DFT results

We ran PBEsol on a silicon substitutional on tin in rhombohedral Ge11Sn (R3, No. 146) (1 of 4 replaced) and found that its N(E) within ~0.4 eV of E_F is 0.083 states/eV per atom.